| Crystal | Space group | System | Method | Result | experiment |
|---|---|---|---|---|---|
| trigonal InGaAlAs3 | P3m1 | - | SevenNet-0 (machine-learned potential) | volume 25.6 Å³/atom | - |
| trigonal In5AlN6 | P31m | - | LDA | hole conductivity effective mass (directional harmonic mean) 0.180 m0 | - |
| TiZn2 | P63/mmc | - | WC | magnetic moment 0.40 μB/atom | - |
| monoclinic Zn6STe5 | Cm | +2% isotropic strain within the (010) plane | PBE | first-shell Te bond distance (max.) 2.745 Å; lattice strain perpendicular to the (010) planes -1.295 % | - |
| orthorhombic ordered Hf0.5Zr0.5MoSi | Pmc21 | -1.6% isotropic strain within the (001) plane | LDA | DOS near EF (about ±0.4 eV) 0.467 states/eV per atom | - |
| monoclinic ordered Sn0.125Si0.875C | Pm | - | PBEsol | volume 11.0 Å³/atom | - |
| tetragonal Ba2TiNbO6 | P4/mmm | - | LDA | DOS near EF (about ±0.2 eV) 0.211 states/eV per atom | - |
| monoclinic TaNiGeSi | Pm | - | PBE | calculated energy gap 0.00 eV | - |
| ScAlO3 | R-3 | R3 order with 57% unlike pairs | PBEsol | calculated energy gap 4.50 eV | - |
| RuB4 | Pnnm | +2.4% uniaxial strain along [100] | TPSS | DOS near EF (about ±0.2 eV) 0.276 states/eV per atom | - |
| rock-salt YS | - | - | PBEsol | calculated energy gap 0.00 eV | band gap 0 eV (a metal, no gap) |
| tetragonal Pb2HfSnO6 | P4/mmm | in the Pb2TiSnO6 lattice | r2SCAN+rVV10 | calculated energy gap 3.01 eV | - |